OFR2 gives GaZnV (P6₃/mmc, #194) a magnetic moment of 0.41 μB per atom. optPBE-vdW predicts that hafnium germanate (Cm, #8) has an electron effective mass of 0.51 m₀. HSE06 hybrid DFT gives K2Na2PoTe (P4/nmm) a ΔEf of -1.06 eV/atom. r2SCAN meta-GGA predicts that Ta₇PbO₉ (P4/mmm, #123) has an elastic stiffness coefficient c33 of 381.5 GPa, an elastic stiffness coefficient c44 of 91.08 GPa, a ν (Hill average) of 0.268, a polycrystalline P-wave velocity of 5.729 km/s, an aggregate shear-wave velocity VS of 3.226 km/s and a Debye characteristic temperature from elastic data of 458.0 K.